DFT results

Compound & Space group & Case & Method & Result \\
\hline
AuAlTe$_{2}$ & I$\bar{4}$2d & - & r2SCAN+rVV10 & density ρ 6.73 g/cm^3; decomposition energy ΔE$_{d}$ (compound minus competing phases) 47 meV atom⁻¹; atomization energy per atom 3.44 eV/atom \\
Pb$_{4}$Sn$_{2}$NbAsO$_{13}$ & C2 & (111) surface & r²SCAN & surface energy 0.9 J/m^2 \\
Na2LiMg2In3 & P-4m2 & - & r²SCAN & rigidity modulus 19.4 GPa; E-modulus 48.6 GPa \\
BaCdSiS4 & Ama2 & - & r2SCAN+rVV10 & enthalpy of formation -1.4 eV/atom \\